Simulation summary

* MgV2O4(OH)2 (Pnma): r²SCAN (remark: the magnetic order is undecided) maximum local moment m_max 0.67 Bohr magnetons, μ_0M_s 0.00 T, lowest energy among non-FM spin configurations, referenced to FM -18 meV per magnetic atom
* W₇MnSe₁₅Br (No. 8): r2SCAN+rVV10 (remark: the magnetic order is undecided) maximum local moment m_max 2.92 Bohr magnetons, μ_0M_s 0.05 T, lowest energy among non-FM spin configurations, referenced to FM 0.0 meV per magnetic atom
* Heusler GaVCo₂: r²SCAN maximum local moment m_max 1.12 Bohr magnetons, μ_0M_s 0.50 T, abs(P(EF)) 100 %, lowest energy among non-FM spin configurations, referenced to FM 94 meV per magnetic atom; vs experimental value: saturation moment per atom 0.487 μB (at 4.2 or 5 K)
* Ca15Ti15Ru2O48 (P1): r²SCAN maximum local moment m_max 2.68 Bohr magnetons, μ_0M_s 0.00 T, lowest energy among non-FM spin configurations, referenced to FM -2 meV per magnetic atom
* Mn₁₆Sr₇GeF₄₈ (No. 157): HSE06 (remark: the magnetic order is undecided) maximum local moment m_max 4.29 Bohr magnetons, μ_0M_s 0.42 T, lowest energy among non-FM spin configurations, referenced to FM -1 meV per magnetic atom
* La23GdCu7AuO48 (Cm): r2SCAN+U (remark: the magnetic order is undecided) maximum local moment m_max 6.89 Bohr magnetons, μ_0M_s 0.07 T, lowest energy among non-FM spin configurations, referenced to FM 0.0 meV per magnetic atom
* HfSc₂₂EuTe₁₂S₂₄ (No. 25): r2SCAN+rVV10 (remark: the magnetic order is undecided) maximum local moment m_max 6.62 Bohr magnetons, μ_0M_s 0.05 T, lowest energy among non-FM spin configurations, referenced to FM 0.0 meV per magnetic atom
* Fe₄LaP₂ (No. 136): r²SCAN maximum local moment m_max 2.78 Bohr magnetons, μ_0M_s 1.18 T, abs(P(EF)) 65 %, lowest energy among non-FM spin configurations, referenced to FM 36 meV per magnetic atom
* Ti₄Ni₇MgO₁₆ (No. 166): HSE06 (remark: the magnetic order is undecided) maximum local moment m_max 1.71 Bohr magnetons, μ_0M_s 0.56 T
* FeCo3B4 (Pm): r²SCAN (remark: the magnetic order is undecided) maximum local moment m_max 1.67 Bohr magnetons, μ_0M_s 0.20 T, abs(P(EF)) 52 %, lowest energy among non-FM spin configurations, referenced to FM 1 meV per magnetic atom
* Ta₁₅MnO₄₁ (No. 5): r²SCAN (remark: the magnetic order is undecided) maximum local moment m_max 0.09 Bohr magnetons, μ_0M_s 0.00 T, lowest energy among non-FM spin configurations, referenced to FM 3 meV per magnetic atom
* Hg₃Ni₇Ti (No. 147): r²SCAN (remark: the magnetic order is undecided) maximum local moment m_max 0.74 Bohr magnetons, μ_0M_s 0.20 T, abs(P(EF)) 58 %, lowest energy among non-FM spin configurations, referenced to FM 3 meV per magnetic atom
* GdSiPN₄ (No. 82): r²SCAN (remark: the magnetic order is undecided) maximum local moment m_max 6.91 Bohr magnetons, μ_0M_s 0.95 T, lowest energy among non-FM spin configurations, referenced to FM 0.0 meV per magnetic atom
* Fe12SbO4(PO4)7 (P1): r2SCAN+U maximum local moment m_max 3.51 Bohr magnetons, μ_0M_s 0.00 T, lowest energy among non-FM spin configurations, referenced to FM -11 meV per magnetic atom
* LiV2O4 (Fd-3m): r²SCAN maximum local moment m_max 1.17 Bohr magnetons, μ_0M_s 0.51 T, abs(P(EF)) 99 %, lowest energy among non-FM spin configurations, referenced to FM 8 meV per magnetic atom
* Cr₂AlGaO₆ (No. 146): HSE06 maximum local moment m_max 2.48 Bohr magnetons, μ_0M_s 0.75 T, lowest energy among non-FM spin configurations, referenced to FM 5 meV per magnetic atom
* ScCo2Ge (Fm-3m): r²SCAN maximum local moment m_max 1.15 Bohr magnetons, μ_0M_s 0.00 T, abs(P(EF)) 0.00 %, lowest energy among non-FM spin configurations, referenced to FM -31.3 meV per magnetic atom
* W₂MnNaO₈ (No. 2): r²SCAN maximum local moment m_max 3.23 Bohr magnetons, μ_0M_s 0.00 T, lowest energy among non-FM spin configurations, referenced to FM -4 meV per magnetic atom
* NiSr₆Ba₂₃O₃₀ (No. 1): PBE0 (remark: the magnetic order is undecided) maximum local moment m_max 1.56 Bohr magnetons, μ_0M_s 0.02 T
* PdMg₂F₆ (No. 136): r²SCAN maximum local moment m_max 1.43 Bohr magnetons, μ_0M_s 0.00 T, lowest energy among non-FM spin configurations, referenced to FM -5 meV per magnetic atom
* V₄₄Pa (No. 139): r²SCAN (remark: the magnetic order is undecided) maximum local moment m_max 0.42 Bohr magnetons, μ_0M_s 0.00 T, abs(P(EF)) 1 %
* Mo₅AgBa₄O₂₀ (No. 2): r2SCAN+U (remark: the magnetic order is undecided) maximum local moment m_max 0.45 Bohr magnetons, μ_0M_s 0.02 T, lowest energy among non-FM spin configurations, referenced to FM 0.0 meV per magnetic atom
* BiAu₂ScLa₄ (No. 140): r2SCAN+rVV10 (remark: the magnetic order is undecided) maximum local moment m_max 0.08 Bohr magnetons, μ_0M_s 0.05 T, abs(P(EF)) 32 %
* Dy₅MoB₆O₁₈ (No. 2): r²SCAN (remark: 4f moments left out; the magnetic order is undecided) maximum local moment m_max 1.79 Bohr magnetons, μ_0M_s 0.10 T, lowest energy among non-FM spin configurations, referenced to FM -0.2 meV per magnetic atom
* Al₃FeBe₂O₈ (No. 11): r2SCAN+U maximum local moment m_max 4.00 Bohr magnetons, μ_0M_s 0.00 T, lowest energy among non-FM spin configurations, referenced to FM -10 meV per magnetic atom
* Zr2Fe3Ni (Pmma): r²SCAN (remark: the magnetic order is undecided) maximum local moment m_max 2.56 Bohr magnetons, μ_0M_s 0.76 T, abs(P(EF)) 22 %, lowest energy among non-FM spin configurations, referenced to FM 2 meV per magnetic atom
* spinel CoFe2O4 (Fd-3m): r2SCAN+U maximum local moment m_max 4.00 Bohr magnetons, μ_0M_s 1.08 T, lowest energy among non-FM spin configurations, referenced to FM -93 meV per magnetic atom; vs experimental value: saturation magnetisation 0.534 T (spinel, 298 K)
* Hf₈NiC₄S₈ (No. 156): PBEsol (remark: the magnetic order is undecided) maximum local moment m_max 0.32 Bohr magnetons, μ_0M_s 0.02 T, abs(P(EF)) 27 %, lowest energy among non-FM spin configurations, referenced to FM 1 meV per magnetic atom
* orthorhombic YFeO3 (Pnma): r2SCAN+U maximum local moment m_max 3.94 Bohr magnetons, μ_0M_s 0.00 T, lowest energy among non-FM spin configurations, referenced to FM -206 meV per magnetic atom; vs experimental value: saturation magnetisation 0.0106 T (orthorhombic perovskite, 293 K, canted magnetic structure)
* CuNdO₃ (No. 167): r²SCAN (remark: 4f moments left out) maximum local moment m_max 0.73 Bohr magnetons, μ_0M_s 0.00 T, lowest energy among non-FM spin configurations, referenced to FM -103 meV per magnetic atom
* MoNb₂Ba₂KO₉ (No. 164): r2SCANh maximum local moment m_max 1.46 Bohr magnetons, μ_0M_s 0.00 T, lowest energy among non-FM spin configurations, referenced to FM -118 meV per magnetic atom
* Ta₃₅FeN₁₈ (No. 8): r²SCAN maximum local moment m_max 3.01 Bohr magnetons, μ_0M_s 0.00 T, abs(P(EF)) 0.00 %, lowest energy among non-FM spin configurations, referenced to FM -18 meV per magnetic atom